First-principles data

When the reaction Zr(acac)2* + F* + Sn(acac)2(g) → Zr(acac)3* + SnF(acac)(g) at a top Zr atom (originally bonded to 6 F) on ZrF4 (β polymorph), (-111) surface (1.80 nm² surface cell) is calculated with ωB97M-V//r2SCAN+rVV10 (remark: not checked against measurements), the reaction energy of the ligand's uptake is -0.23 eV. We ran rev-vdW-DF2//r2SCAN+rVV10 on the reaction Hf* + F* + Hhfac(g) → Hf(hfac)* + HF(g) at the added Hf atom (originally bonded to 6 F) on HfF4(100) with one added HfF4 unit (1.52 nm² cell) (remark: not checked against measurements) and found that its reaction energy of the ligand's uptake is -0.56 eV. We ran r2SCAN+rVV10 on the reaction Zn* + Cl* + HCOOH(g) → Zn(HCOO)* + HCl(g) at a top Zn atom (originally bonded to 4 Cl) on δ-ZnCl2(100) (1.82 nm² cell) (remark: not checked against measurements) and found that its reaction energy of the ligand's uptake is 0.15 eV. We ran HSE06-D3(BJ)//r2SCAN+rVV10 on the reaction Hf(NH3)* + NH3(g) → Hf(NH3)2* at a top Hf atom (originally bonded to already come out onto the surface, 6.3 Å from its site, and has 6 F) on F-terminated m-HfO2(-111) (18.3 F nm⁻²) (with surface reconstruction, 1.31 nm² surface cell) (remark: not checked against measurements; the surface has many rebuilt forms, and lower ones may exist; the surface is metastable, as it has a lower form) and found that its reaction energy of the ligand's uptake is -1.53 eV. When the reaction Si* + F* + SiH4(g) → SiH* + SiH3F(g) at a top Si atom (originally bonded to 3 N and 1 F) on β-Si3N4(0001) (θ_F = 6.0 nm⁻², θ_NH = 6.0 nm⁻²) (1.50 nm² surface cell) is calculated with HSE06-D3(BJ)//r2SCAN+rVV10 (remark: not checked against measurements), the reaction energy of the ligand's uptake is 0.37 eV. We ran HSE06-D3(BJ)//r2SCAN+rVV10 on the reaction InCl3* + DME(g) → InCl3(DME)* (DME = 1,2-dimethoxyethane) at a top In atom (originally bonded to 5 O) on clean In2O3(111) surface of the bixbyite phase (1.78 nm² surface cell) (remark: not checked against measurements; a state may be metastable; the last uptake includes an O atom's return to its site) and found that its reaction energy of the ligand's uptake is -1.10 eV. When the reaction Co* + pyridine(g) → Co(py)* (py = pyridine) at a top Co atom (originally bonded to 5 Cl) on CoCl2(10-14) (1.49 nm² cell) is calculated with rev-vdW-DF2//r2SCAN+rVV10 (remark: not checked against measurements), the reaction energy of the ligand's uptake is -1.17 eV. We ran HSE06-D3(BJ)//r2SCAN+rVV10 on the reaction In(C2H5)* + F* + C2H6(g) → In(C2H5)2* + HF(g) at a top In atom (originally bonded to 6 F) on (01-12) InF3 (1.17 nm² surface cell) (remark: not checked against measurements; a state may be metastable) and found that its reaction energy of the ligand's uptake is 2.02 eV. We ran RPBE//r2SCAN+rVV10 on the reaction Al(HCOO)2* + F* + HCOOH(g) → Al(HCOO)3* + HF(g) at a top Al atom (originally bonded to 2 O and 2 F) on amorphous Al2O3 with 7.2 F per nm² (1.11 nm² cell) (remark: not checked against measurements; a state may be metastable; one patch of a glass that a learned potential made; the surface is metastable, as it has a lower form) and found that its reaction energy of the ligand's uptake is 0.05 eV. We ran ωB97M-V//r2SCAN+rVV10 on the reaction ZrCl* + F* + HCl(g) → ZrCl2* + HF(g) at the added Zr atom (originally bonded to 6 F) on β-ZrF4(100) with one added ZrF4 unit (1.54 nm² cell) (remark: not checked against measurements) and found that its reaction energy of the ligand's uptake is 0.30 eV. We ran ωB97M-V//r2SCAN+rVV10 on the reaction Si* + F* + Hacac(g) → Si(acac)* + HF(g) at a top Si atom (originally bonded to 3 O and 1 F) on amorphous-phase SiO2, θ(F) = 4.1 nm⁻² (1.45 nm² surface cell) (remark: not checked against measurements; a state may be metastable; one patch of a glass that a learned potential made) and found that its reaction energy of the ligand's uptake is 0.33 eV. We ran r2SCAN+rVV10 on the reaction Mg* + Cl* + Hacnac(g) → Mg(acnac)* + HCl(g) (acnac = 4-iminopent-2-en-2-olate) at a top Mg atom (originally bonded to 5 Cl) on MgCl2(10-14) (1.56 nm² cell) (remark: not checked against measurements) and found that its reaction energy of the ligand's uptake is 0.09 eV. We ran HSE06-D3(BJ)//r2SCAN+rVV10 on the reaction Sn(HCOO)* + F* + HCOOH(g) → Sn(HCOO)2* + HF(g) at a top Sn atom (originally bonded to 5 O and 1 F) on fluorinated rutile SnO2(110) slab with 9.3 surface F per nm² (1.29 nm² surface cell) (remark: not checked against measurements; a state may be metastable; sensitive to the slab's thickness) and found that its reaction energy of the ligand's uptake is 0.80 eV. We ran ωB97M-V//r2SCAN+rVV10 on the reaction NiCl* + F* + SiCl4(g) → NiCl2* + SiFCl3(g) at a top Ni atom (originally bonded to 5 F) on NiF2(110) (1.20 nm² cell) (remark: not checked against measurements; a state may be metastable) and found that its reaction energy of the ligand's uptake is -0.51 eV. When the reaction Hf* + F* + SiCl4(g) → HfCl* + SiFCl3(g) at a top Hf atom (originally bonded to 6 F) on amorphous-state HfOF2 (1.39 nm² surface cell) is calculated with rev-vdW-DF2//r2SCAN+rVV10 (remark: not checked against measurements; one site of one small amorphous model), the reaction energy of the ligand's uptake is -0.21 eV. We ran HSE06-D3(BJ)//r2SCAN+rVV10 on the reaction Ti(acac)2* + F* + Sn(acac)2(g) → Ti(acac)3* + SnF(acac)(g) at a top Ti atom (originally bonded to 4 O and 2 F) on fluorinated anatase TiO2(101), with 10.3 F per nm² (1.16 nm² surface cell) (remark: not checked against measurements; a state may be metastable; crowded by its periodic images) and found that its reaction energy of the ligand's uptake is 0.49 eV.